DFT results

Within r²SCAN, the 197Au Mössbauer spectrum of Ca2CuAuP2 (space group P-6m2) is found to have a gold quadrupole splitting Δ of 6.42 mm/s, a V_zz(Au) of 60.5 ×10²¹ V/m² and an asymmetry parameter η of the Au EFG tensor of 0.00.